First-principles data

With optB88-vdW//rev-vdW-DF2, we obtain for HCO adsorbed on a Ru(0001) slab already carrying 1.3 chd per nm² (1.59 nm² cell, chd: 1,3-cyclohexadiene) (remark: the same calculation in rev-vdW-DF2 missed its lab check on clean surfaces; an adsorbed state may be short-lived; the search may have missed a lower arrangement of the layer; the clean surface's cell may differ in width) a change in adsorption energy from the clean surface (positive if weaker) of -0.06 eV.

With optB88-vdW//rev-vdW-DF2, we obtain for Rh(CH2CHCH2)3 adsorbed on Rh(111) already carrying 12.7 H adatoms per square nanometre (1.57 nm² cell) (remark: the same calculation in rev-vdW-DF2 missed its lab check on clean surfaces; an adsorbed state may be short-lived; it may split as it lands; it binds differently on the clean surface) a change in adsorption energy from the clean surface (positive if weaker) of 0.63 eV.